DFT results

PBE run on SnSi7C8 (space group P3m1) finished: hole conductivity effective mass (directional harmonic mean) = 0.622 m0
PBEsol run on AgCrO2 (space group P2/m) (remark: doubtful) finished: hole conductivity effective mass (directional harmonic mean) = 2.483 m0
mBJ run on SnGeS4 (space group P-3m1), under +2.25% shear between [11-20] and [0001] (remark: doubtful) finished: hole conductivity effective mass (directional harmonic mean) = 1.038 m0
r2SCAN run on Mg5Zn2O7 (space group C2/m), +4.5% strain applied along the [010] axis finished: hole conductivity effective mass (directional harmonic mean) = 2.124 m0, strain energy = 11.33 meV/atom, uniaxial tensile stress (negative in compression) = 7.969 GPa
PBE+D4 run on MgZn3O4 (space group P3m1) finished: hole conductivity effective mass (directional harmonic mean) = 0.791 m0
PBE+D3(BJ) run on MgZnTe2 (space group P3m1) finished: hole conductivity effective mass (directional harmonic mean) = 0.284 m0
revPBE+D3(BJ) run on Mg5ZnO6 (space group C2/m) (remark: doubtful) finished: hole conductivity effective mass (directional harmonic mean) = 2.161 m0
SCAN run on AlB3N4 (space group P-4m2), ε_biax = -1.5% in the (110) plane finished: hole conductivity effective mass (directional harmonic mean) = 0.803 m0, strain energy = 6.964 meV/atom, ⟨σ∥⟩ (tension positive) = -10.87 GPa
PBE run on Bi2InGaO6 (space group P-6m2), at 1.5 GPa finished: hole conductivity effective mass (directional harmonic mean) = 1.342 m0
LDA run on magnesium aluminate spinel finished: hole conductivity effective mass (directional harmonic mean) = 2.442 m0
AM05 run on cubic cesium germanium bromide (space group Pm-3m) finished: hole conductivity effective mass (directional harmonic mean) = 0.048 m0
GLLB-SC run on YScGaN3 (space group Imm2), at a pressure of 15 GPa finished: hole conductivity effective mass (directional harmonic mean) = 0.568 m0
SCAN run on wurtzite boron phosphide, ε_biax = +1% in the (0001) plane, all other strains zero finished: hole conductivity effective mass (directional harmonic mean) = 0.353 m0, strain energy = 3.444 meV/atom, ⟨σ∥⟩ (tension positive) = 4.770 GPa
LDA run on MgSnGe2N4 (space group Cm) (remark: doubtful) finished: hole conductivity effective mass (directional harmonic mean) = 0.818 m0
LDA run on AlYO3 (space group P3m1) finished: hole conductivity effective mass (directional harmonic mean) = 1.300 m0
AM05+U run on Mg2ZnO3 (space group P-3m1), +1.6% uniaxial strain along [0001] finished: hole conductivity effective mass (directional harmonic mean) = 1.117 m0, strain energy = 2.203 meV/atom, uniaxial tensile stress (negative in compression) = 4.976 GPa